{"compound": "CaIn2I2Br2", "space_group": "C2/m", "method": "r2SCAN + SOC", "spin-orbit-induced spin splitting in the valence band [meV]": 0.00, "valence-band spin-splitting constant [eV Å]": 0.00, "conduction band spin-splitting energy [meV]": 0.00, "conduction band spin splitting parameter αc [eV Å]": 0.00}
{"compound": "K3VO3S", "space_group": "P2_1/m", "method": "r2SCAN + SOC", "spin-orbit-induced spin splitting in the valence band [meV]": 0.00, "valence-band spin-splitting constant [eV Å]": 0.00, "conduction band spin-splitting energy [meV]": 0.00, "conduction band spin splitting parameter αc [eV Å]": 0.00}
{"compound": "Ba4TiSb4", "space_group": "P4_2/nmc", "method": "r2SCAN + SOC", "spin-orbit-induced spin splitting in the valence band [meV]": 0.00, "valence-band spin-splitting constant [eV Å]": 0.00, "conduction band spin-splitting energy [meV]": 0.00, "conduction band spin splitting parameter αc [eV Å]": 0.00}
{"compound": "CuHfNS", "space_group": "R-3m", "method": "r2SCAN + SOC", "spin-orbit-induced spin splitting in the valence band [meV]": 0.00, "valence-band spin-splitting constant [eV Å]": 0.00, "conduction band spin-splitting energy [meV]": 0.00, "conduction band spin splitting parameter αc [eV Å]": 0.00}
{"compound": "K2Y2HfSe6", "space_group": "C2/m", "method": "r2SCAN + SOC", "spin-orbit-induced spin splitting in the valence band [meV]": 0.00, "valence-band spin-splitting constant [eV Å]": 0.00, "conduction band spin-splitting energy [meV]": 0.00, "conduction band spin splitting parameter αc [eV Å]": 0.00}
{"compound": "AuInS", "space_group": "P2_1/c", "method": "r2SCAN + SOC", "spin-orbit-induced spin splitting in the valence band [meV]": 0.00, "valence-band spin-splitting constant [eV Å]": 0.00, "conduction band spin-splitting energy [meV]": 0.00, "conduction band spin splitting parameter αc [eV Å]": 0.00}
{"compound": "LiVTe3O12", "space_group": "P2", "method": "r2SCAN + SOC", "spin-orbit-induced spin splitting in the valence band [meV]": 0.00, "conduction band spin-splitting energy [meV]": 0.00}
{"compound": "C18H17NO3S", "space_group": "P-1", "method": "r2SCAN + SOC", "spin-orbit-induced spin splitting in the valence band [meV]": 0.00, "valence-band spin-splitting constant [eV Å]": 0.00, "conduction band spin-splitting energy [meV]": 0.00, "conduction band spin splitting parameter αc [eV Å]": 0.00}
{"compound": "C6H10N8S2", "space_group": "C2/c", "method": "r2SCAN + SOC", "spin-orbit-induced spin splitting in the valence band [meV]": 0.00, "valence-band spin-splitting constant [eV Å]": 0.00, "conduction band spin-splitting energy [meV]": 0.00, "conduction band spin splitting parameter αc [eV Å]": 0.00}
{"compound": "Rb3Ac2BiS6", "space_group": "C2/m", "method": "r2SCAN + SOC", "spin-orbit-induced spin splitting in the valence band [meV]": 0.00, "valence-band spin-splitting constant [eV Å]": 0.00, "conduction band spin-splitting energy [meV]": 0.00, "conduction band spin splitting parameter αc [eV Å]": 0.00}
{"compound": "Tl2Sr3Br8", "space_group": "C2/m", "method": "r2SCAN + SOC", "spin-orbit-induced spin splitting in the valence band [meV]": 0.00, "valence-band spin-splitting constant [eV Å]": 0.00, "conduction band spin-splitting energy [meV]": 0.00, "conduction band spin splitting parameter αc [eV Å]": 0.00}
{"compound": "BaMg2O3", "space_group": "Immm", "method": "r2SCAN + SOC", "spin-orbit-induced spin splitting in the valence band [meV]": 0.00, "valence-band spin-splitting constant [eV Å]": 0.00, "conduction band spin-splitting energy [meV]": 0.00, "conduction band spin splitting parameter αc [eV Å]": 0.00}
{"compound": "Ba2GeTe2Se2", "space_group": "P2_1/m", "method": "r2SCAN + SOC", "spin-orbit-induced spin splitting in the valence band [meV]": 0.00, "valence-band spin-splitting constant [eV Å]": 0.00, "conduction band spin-splitting energy [meV]": 0.00, "conduction band spin splitting parameter αc [eV Å]": 0.00}
{"compound": "Rb2K2ZnAs2", "space_group": "R-3m", "method": "r2SCAN + SOC", "spin-orbit-induced spin splitting in the valence band [meV]": 0.00, "valence-band spin-splitting constant [eV Å]": 0.00, "conduction band spin-splitting energy [meV]": 0.00, "conduction band spin splitting parameter αc [eV Å]": 0.00}
{"compound": "C8H8OS2", "space_group": "P2_1", "method": "r2SCAN + SOC", "spin-orbit-induced spin splitting in the valence band [meV]": 0.00, "conduction band spin-splitting energy [meV]": 0.00}
{"compound": "AuScSnSe3", "space_group": "Pnma", "method": "r2SCAN + SOC", "spin-orbit-induced spin splitting in the valence band [meV]": 0.00, "valence-band spin-splitting constant [eV Å]": 0.00, "conduction band spin-splitting energy [meV]": 0.00, "conduction band spin splitting parameter αc [eV Å]": 0.00}
{"compound": "Cs4CdP2", "space_group": "R-3m", "method": "r2SCAN + SOC", "spin-orbit-induced spin splitting in the valence band [meV]": 0.00, "valence-band spin-splitting constant [eV Å]": 0.00, "conduction band spin-splitting energy [meV]": 0.00, "conduction band spin splitting parameter αc [eV Å]": 0.00}
{"compound": "C2H3N5O2", "space_group": "P2_12_12_1", "method": "r2SCAN + SOC", "spin-orbit-induced spin splitting in the valence band [meV]": 1, "conduction band spin-splitting energy [meV]": 0.00}
{"compound": "Rb2TeF6", "space_group": "I4/m", "method": "r2SCAN + SOC", "spin-orbit-induced spin splitting in the valence band [meV]": 0.00, "valence-band spin-splitting constant [eV Å]": 0.00, "conduction band spin-splitting energy [meV]": 0.00, "conduction band spin splitting parameter αc [eV Å]": 0.00}
{"compound": "Al2Se3", "space_group": "Imm2", "method": "r2SCAN + SOC", "spin-orbit-induced spin splitting in the valence band [meV]": 0.00, "conduction band spin-splitting energy [meV]": 0.00}
{"compound": "Zn3AsBr3", "space_group": "Pm", "method": "r2SCAN + SOC", "spin-orbit-induced spin splitting in the valence band [meV]": 0.00, "valence-band spin-splitting constant [eV Å]": 0.14, "conduction band spin-splitting energy [meV]": 0.00, "conduction band spin splitting parameter αc [eV Å]": 0.06}
{"compound": "MgTeO4", "space_group": "Pbcn", "method": "r2SCAN + SOC", "spin-orbit-induced spin splitting in the valence band [meV]": 0.00, "valence-band spin-splitting constant [eV Å]": 0.00, "conduction band spin-splitting energy [meV]": 0.00, "conduction band spin splitting parameter αc [eV Å]": 0.00}
{"compound": "chantalite (CaAl2SiO4(OH)4)", "method": "r2SCAN + SOC", "spin-orbit-induced spin splitting in the valence band [meV]": 0.00, "valence-band spin-splitting constant [eV Å]": 0.00, "conduction band spin-splitting energy [meV]": 0.00, "conduction band spin splitting parameter αc [eV Å]": 0.00}
{"compound": "FrLiSO3·2H2O", "space_group": "Cm", "method": "r2SCAN + SOC", "spin-orbit-induced spin splitting in the valence band [meV]": 6, "conduction band spin-splitting energy [meV]": 1, "conduction band spin splitting parameter αc [eV Å]": 0.05}